Calculated properties

Compound; Symmetry; Case; Functional; Remark; Result; measured
NaAuC₂N₂; R3̄; +0.5% biaxial strain in the (0001) plane; PBEsol; -; "strain energy per atom 0.011 meV atom⁻¹; average in-plane stress (σ_xx + σ_yy)/2 (tensile > 0) 0.152 GPa"; -
1T-HfS2; P-3m1; -; rev-vdW-DF2; -; cell volume per atom 22.0 Å^3/atom; -
ordered Si₀.₅Sn₀.₅; P6₃mc; -; PBEsol; -; "mass per unit volume 4.528 g cm⁻³; mean NN distance 2.592 Å; length of lattice vector a 4.226 Å; lattice constant c 6.960 Å; d_min(Sn–any atom) 2.592 Å"; -
Ga6PAs5; Cm; -; r2SCAN+D3(BJ); -; effective mass of electrons 0.05 m_0; -
Co2CuAl; P4/mmm; -; PBE; -; formation enthalpy -0.12 eV/atom; -
BaTaO3; Pm-3m; -; PBE; -; "DOS within ~0.2 eV of E_F 0.243 states/eV per atom; G_Hill 92.59 GPa; Young's modulus E in the Hill approximation 236.8 GPa; elastic constant C11 345.0 GPa; elastic constant C12 95.05 GPa; elastic constant C44 75.64 GPa"; -
8H-ZnS; -; +2% biaxial strain in the (0001) plane; PBEsol+D3(BJ); -; calculated smallest direct gap 2.180 eV; unstrained ZnS (8H, P63mc): band gap 3.83 eV
NiTi₂; Fm3̄m; -; PBEsol; -; "Poisson's ratio (Voigt–Reuss–Hill average) 0.455; polycrystalline P-wave velocity 5.212 km s⁻¹; isotropic aggregate V_S 1.500 km s⁻¹; Debye temperature from elastic wave velocities 202.1 K"; -
V₂CoAu; P4/mmm; -; MACE-MPA-0 (machine-learned potential); -; cell volume per atom 14.0 Å^3/atom; -
MnBN₂; P6̄m2; -; rVV10; -; "mass per unit volume 3.075 g cm⁻³; mean NN distance 1.638 Å; length of lattice vector a 2.837 Å; mean bond length between the Mn site and its 3 nearest neighbours 1.638 Å"; -
NbWS₃Te; Pmm2; +1.6% uniaxial strain along [001]; PBE+D3(BJ); -; "strain energy per atom 1.505 meV atom⁻¹; applied uniaxial stress (σ > 0 for tension) 1.230 GPa"; -
ordered In₀.₃₇₅Ga₀.₆₂₅N; Pm; -; MACE-MPA-0 (machine-learned potential); without LO-TO splitting; maximum zone-center phonon frequency (no LO-TO splitting) 642 cm⁻¹; -